formula	symmetry	system	method	result
CsZnBiBr6	P312	same cell size and shape as CsCdBiBr6	SOGGA	softest optical mode frequency at q = 0 (negative if unstable) 25.71 1/cm; average electronic part of the relative permittivity 3.527; direction-averaged n(0) 1.878; birefringence (ne − no) -0.278
ordered GdCoSi1.5Ge1.5	C2	-	hybrid DFT (HSE06)	N(E) within ~0.4 eV of EF 0.241 states/eV per atom; near-EF spin polarization 1.14 %; max. atomic spin moment ms 7.085 Bohr magnetons; mixing enthalpy with respect to I4mm GdCoSi3 and I4mm GdCoGe3 22.01 meV/atom
ordered AlSnSe1.5S0.5	Fmm2	-	HISS	computed bandgap energy 0.0 eV
ZnGaAl	F-43m	-	HISS	N(E) within ~0.2 eV of EF 0.256 states/eV per atom; mean magnitude of the group velocity on the Fermi surface 13.44 10⁵ m/s
ordered TiRh2Si0.5Ge0.5	Cmmm	-	DFT-PBEsol	unit cell dimension a 5.546 Å; lattice parameter b 7.091 Å; c 5.550 Å; mass density 9.253 g/cc; average nearest-neighbor distance ⟨dNN⟩ 2.639 Å; shortest bond length from Si to its first coordination sphere 2.635 Å
KNaMg2Bi2	P4mm	-	DFT-PBEsol	ΔHf -0.4 eV per atom
Sc2S2Se	R-3m	-	HSE06+D3	computed bandgap energy 2.7 eV
ordered Ba0.25Ca0.75O	Pm-3m	-	SevenNet-0 (machine-learned potential)	ΔHf -2.7 eV per atom